DFT results

- cotunnite-type PbBr2 (Pnma), at 6 GPa: PBEsol (remark: without LO-TO splitting) highest phonon wavenumber at q = 0 (without LO–TO splitting) 162 cm⁻¹
- ZnPSe2S (P-1): HSE06+D3(BJ) (remark: without LO-TO splitting) highest phonon wavenumber at q = 0 (without LO–TO splitting) 575 cm⁻¹
- In4AlGaP2As4 (Cm, #8): PBEsol (remark: without LO-TO splitting) highest phonon wavenumber at q = 0 (without LO–TO splitting) 349 cm⁻¹
- Mg2PbSiSb4 (I-4, #82), ε_biax = +1.6% in the (001) plane, all other strains zero: PBEsol (remark: without LO-TO splitting) highest phonon wavenumber at q = 0 (without LO–TO splitting) 315 cm⁻¹
- MgHgS2 (R-3m): r²SCAN+D3(BJ) (remark: without LO-TO splitting) highest phonon wavenumber at q = 0 (without LO–TO splitting) 396 cm⁻¹
- Au3NbSe2Te2 (Cmm2, #35): HSE06 (remark: without LO-TO splitting) highest phonon wavenumber at q = 0 (without LO–TO splitting) 283 cm⁻¹
- CoRh2Pt (I-4m2, #119): PBEsol (remark: without LO-TO splitting) highest phonon wavenumber at q = 0 (without LO–TO splitting) 237 cm⁻¹
- KAlSnO4 (I-4, #82): LDA (remark: doubtful: it relaxed to a cell whose proportions differ from the given one's by over 8%; without LO-TO splitting) highest phonon wavenumber at q = 0 (without LO–TO splitting) 786 cm⁻¹
- BaLa2Ru (R3m): r2SCAN (remark: without LO-TO splitting) highest phonon wavenumber at q = 0 (without LO–TO splitting) 133 cm⁻¹
- HfAu2 (P6/mmm): PET-OMat-S (machine-learned potential) (remark: without LO-TO splitting) highest phonon wavenumber at q = 0 (without LO–TO splitting) 155 cm⁻¹
- Cu2PtNiAl2 (P4mm, #99): PBEsol (remark: without LO-TO splitting) highest phonon wavenumber at q = 0 (without LO–TO splitting) 329 cm⁻¹
- BaPt2As (I-42d), -1% uniaxial strain along [110]: PET-OMat-S (machine-learned potential) (remark: without LO-TO splitting) highest phonon wavenumber at q = 0 (without LO–TO splitting) 305 cm⁻¹
- MgP2 (Pna21): PBEsol (remark: without LO-TO splitting) highest phonon wavenumber at q = 0 (without LO–TO splitting) 463 cm⁻¹
- KLaIn2I5Cl (P1): r2SCAN (remark: without LO-TO splitting) highest phonon wavenumber at q = 0 (without LO–TO splitting) 217 cm⁻¹
- SnGe8C (R3m, #160): r2SCAN (remark: doubtful: the cell may not be fully relaxed; without LO-TO splitting) highest phonon wavenumber at q = 0 (without LO–TO splitting) 625 cm⁻¹
- SrMg2Se3 (Immm, #71): SG4 (remark: without LO-TO splitting) highest phonon wavenumber at q = 0 (without LO–TO splitting) 249 cm⁻¹